Computed values

Formula	Space group	Case	Theory	Remark	Result
Si7C3Ge4	Imm2	-	DFT-PBEsol	-	formation energy 0.26 eV per atom
CoS2	Pa-3	(001) surface, 10.8 Å film	DFT-PBEsol	-	surface energy 0.52 J/m²
WC-type NbN	P-6m2	-	PW91	-	density of states within about 0.2 eV of the Fermi level 0.117 states/eV per atom
MgZnSe2	P3m1	neutral Mg vacancy, 36-atom cell	DFT-PBEsol	doubtful: the moment doesn't fit the electron count, so bands are partly filled on this k-mesh	calculated widest gap near the Fermi level 1.433 eV; calculated gap between filled and empty levels 0.000 eV